amorphous WO3 with 4.1 OH per nm² (a model of tungsten's native oxide), carrying the product of O-H* + Ru(dmpd)2 → O-Ru(dmpd)* + Hdmpd, reaction Ru(dmpd)* + H2 → RuH* + Hdmpd, 1.46 nm² cell
functional: r2SCAN+rVV10
remark: a structure isn't fully relaxed; one patch of a glass that a learned potential made; the precursor's own reaction is doubtful
r(Ru–H) for the bond formed, product structure: 1.55 Å

amorphous Ta2O5 at an OH density of 4.7 nm⁻², with the O-Ru(C5H5)(CO)2* product of RuCpEt(CO)2 + O-H* → O-Ru(C5H5)(CO)2* + C2H6, reaction Ru(C5H5)(CO)2* + H2 → RuH(CO)2* + CpH, 1.27 nm² cell
functional: r2SCAN+rVV10
remark: one patch of a glass that a learned potential made; the slab has a lower form
r(Ru–H) for the bond formed, product structure: 1.55 Å

Cu2O(100) with 5.6 bridging OH per nm² (a model of copper's native oxide), carrying the product of O-H* + Ru(acac)2(CO)2 → O-Ru(acac)(CO)2* + Hacac, reaction Ru(acac)(CO)2* + H2 → RuH(CO)2* + Hacac, 1.43 nm² cell
functional: r2SCAN+rVV10
remark: the precursor's own reaction is doubtful; the reference surface relaxed to a lower form; the surface rearranged as it relaxed
r(Ru–H) for the bond formed, product structure: 1.58 Å

hydroxylated monoclinic ZrO2(-111), with 4.5 bridging OH per nm², carrying the product of Ru(dmbd)(CO)3 → Ru(dmbd)(CO)2* + CO, reaction Ru(dmbd)(CO)2* + H2 → Ru(dmbd)(CO)(H2)* + CO, 1.33 nm² cell
functional: r2SCAN+rVV10
r(Ru–H) for the bond formed, product structure: 1.69 Å

amorphous MoO3 with 4.1 OH per nm² (a model of molybdenum's native oxide), carrying the product of O-H* + Ru(tmm)(CO)3 → O-Ru(CO)3(tmm·H)*, reaction Ru(CO)3(tmm·H)* + H2 → Ru(CO)2(tmm·H)(H2)* + CO, 1.46 nm² cell
functional: r2SCAN+rVV10
remark: one patch of a glass that a learned potential made
r(Ru–H) for the bond formed, product structure: 1.79 Å

TiN(111), with a full layer of O in the places of the next N, and H on one O in three, carrying the product of O-H* + Ru(acac)2(CO)2 → O-Ru(acac)(CO)2* + Hacac, reaction Ru(acac)(CO)2* + H2 → RuH(CO)2* + Hacac, 1.62 nm² cell
functional: r2SCAN+rVV10
remark: the precursor's own reaction is doubtful
r(Ru–H) for the bond formed, product structure: 1.57 Å

AlN(0001), with NH2 on three in four of the top Al atoms and NH3 on the rest, carrying the product of N-H* + Ru(cymene)(chd) → N-Ru(cymene)(chd·H)*, reaction Ru(cymene)(chd·H)* + H2 → RuH(cymene)* + chd·H2, 1.00 nm² cell
functional: r2SCAN+rVV10
remark: the polar slab has an unscreened field; the precursor's own reaction is doubtful
r(Ru–H) for the bond formed, product structure: 1.60 Å

amorphous Si3N4 with 4.3 NH2 and 4.3 NH per nm², carrying the product of N-H* + Ru(EtCp)(NC4H4) → N-Ru(EtCp)* + pyrrole, reaction Ru(EtCp)* + H2 → RuH* + EtCpH, 1.16 nm² cell
functional: r2SCAN+rVV10
remark: its edge-sharing tetrahedra may be unusually reactive; one patch of a glass that a learned potential made; the precursor's own reaction is doubtful; the slab has a lower form
r(Ru–H) for the bond formed, product structure: 1.55 Å

disordered RuO2 layer on Ru(0001), with 3.8 OH per nm² (a model of ruthenium's native oxide), carrying the product of O-H* + Ru(tmm)(CO)3 → O-Ru(CO)3(tmm·H)*, reaction Ru(CO)3(tmm·H)* + H2 → RuH(CO)3* + tmm·H2, 1.57 nm² cell
functional: r2SCAN+rVV10
remark: one patch of a glass that a learned potential made
r(Ru–H) for the bond formed, product structure: 1.63 Å